{"formula": "Ti₂V₁₁", "sg": "R3̄m", "xc": "DFT (r2SCAN)", "unit cell dimension a [angstrom]": 4.906, "c-axis lattice parameter [angstrom]": 26.32}
{"formula": "(110) FeB-type TiSi surface", "case": "4.7 Å thick film", "xc": "hybrid DFT (HSE06)", "remark": "doubtful: it includes the strain energy of another functional's geometry", "surface energy per unit area [J m-2]": 1.95}
{"formula": "InAlB₂P₄", "sg": "Pmm2", "case": "V_P× defect (site 1 of 3), 32 atoms per supercell", "xc": "DFT (PBEsol)", "remark": "doubtful: the moment doesn't fit the electron count, so bands are partly filled on this k-mesh", "calculated energy of the lowest unoccupied state relative to the highest occupied state [eV]": 0.000}
{"formula": "Mg₆LaCu₂", "sg": "P4/mmm", "case": "Mn_Cu defect, Mn doping level: 25%", "xc": "rMS-RPBEl", "net spin magnetic moment per cell [μB]": 3.644, "largest local magnetic moment (spin contribution) [μB]": 3.929}